Simulation summary

Task: estimate the PW91 result for Ti$_7$ZrN$_4$ [Cm] (ε$_{biax}$ = -1% in the (001) plane).
Answer: density of states within about 0.4 eV of the Fermi level 0.533 states/eV per atom, energy relative to the unstrained cell 2.527 meV/atom and mean in-plane stress, positive in tension -3.095 GPa

Q: What does PBEsol give for Pt$_2$Si [Pnnm]?
A: The density of states within about 0.4 eV of the Fermi level is 0.404 states/eV per atom.

Q: What does PBEsol give for W$_8$TiHf$_3$ [R3m] (+1.6% strain along the [0001] axis, no transverse cell relaxation)?
A: The density of states within about 0.4 eV of the Fermi level is 0.484 states/eV per atom, the energy relative to the unstrained cell is 5.313 meV/atom and the uniaxial stress, positive in tension is 5.962 GPa.

Q: What does LDA give for Nb$_5$ZrN$_6$ [R32]?
A: The density of states within about 0.4 eV of the Fermi level is 0.277 states/eV per atom.

Q: What does PBE give for NiLaSrO$_4$ [Cmcm]?
A: The density of states within about 0.4 eV of the Fermi level is 0.198 states/eV per atom.

Q: What does PBE give for NbTaCN [Pmn2$_1$]?
A: The density of states within about 0.4 eV of the Fermi level is 0.503 states/eV per atom and the energy relative to the Cm order with 75% unlike pairs is -0.449 meV/atom.

Q: What does PBE give for Sn$_2$Si$_6$C$_7$Ge [P3m1] (ε$_{biax}$ = +1.6% in the (0001) plane)?
A: The density of states within about 0.4 eV of the Fermi level is 0.093 states/eV per atom and the mean in-plane stress, positive in tension is 4.789 GPa.

Q: What does SCAN give for Cd$_3$PSb [Cmme]?
A: The density of states within about 0.4 eV of the Fermi level is 0.275 states/eV per atom.

Q: What does optB88-vdW give for Al$_2$Ta$_3$Ti$_3$C$_4$ [P$\bar{3}$m1] (ε$_{biax}$ = -0.8% in the (11$\bar{2}$0) plane)?
A: The density of states within about 0.4 eV of the Fermi level is 0.293 states/eV per atom.

Task: estimate the PBE result for SnAl$_{13}$Co$_2$ [Amm2].
Answer: density of states within about 0.4 eV of the Fermi level 0.524 states/eV per atom

Q: What does r2SCAN give for NbTa$_3$Zr$_2$N$_6$ [P$\bar{6}$m2]?
A: The density of states within about 0.4 eV of the Fermi level is 0.281 states/eV per atom.

Q: What does r2SCAN give for Ni$_3$PdRu$_4$Si$_4$ [Pm] (+0.5% strain applied along the [010] axis)?
A: The density of states within about 0.4 eV of the Fermi level is 0.670 states/eV per atom, the energy relative to the unstrained cell is 0.216 meV/atom and the uniaxial stress, positive in tension is 1.216 GPa.